At the DFT (PBEsol) level, NiAs-type BaO [P6_3/mmc, #194] (starting from the P63/mmc structure) shows an energy relative to the rocksalt structure of 2.70 meV/atom.
According to DFT-LDA, CsCl-type RbI [Pm-3m, #221] has an energy relative to the rocksalt structure of -0.48 meV/atom.
According to BLYP, RbCl [R3m, #160] has an energy relative to the rocksalt structure of 30.87 meV/atom.
At the DFT (PBEsol) level, CsCl-type CaO shows an energy relative to the rocksalt structure of 461.4 meV/atom.
At the WC level, SrO [Pm-3m, #221] (remark: doubtful: it includes the strain energy of another functional's geometry) shows an energy relative to the rocksalt structure of 371.6 meV/atom.
At the BLYP level, MgO [R-3m, #166] shows an energy relative to the rocksalt structure of 61.24 meV/atom.